Simulation summary

formula & symmetry & system & functional & remark & result \\
\hline
CaYCo2Si & Imm2 & - & r²SCAN & - & E_form -0.24 eV atom⁻¹ \\
CTe2 & P42/mnm & - & r2SCAN+D3(BJ) & - & E_form 1.15 eV atom⁻¹ \\
Sn2SiSe3S & Cc & - & LDA & doubtful: it includes the strain energy of another functional's geometry & E_form -0.39 eV atom⁻¹ \\
Sc2Ni2Zn & Immm & under biaxial strain of -0.75% in the (010) plane & PBEsol+DMFT & - & maximum dynamically screened moment of a d shell in the paramagnetic state 0.027 μ_B; maximum instantaneous local moment of a d shell 0.986 μ_B; effective mass enhancement 1.079 \\